Ti5Si3 in P63/mcm, H migration by the interstitial mechanism, no tunneling, direction unspecified
functional: r2SCAN + harmonic transition-state theory
remark: not checked against measurements
deuterium-to-hydrogen diffusivity ratio at 100 °C: 1.22
deuterium-to-hydrogen diffusivity ratio at 400 °C: 0.88
deuterium-to-hydrogen diffusivity ratio at 800 °C: 0.78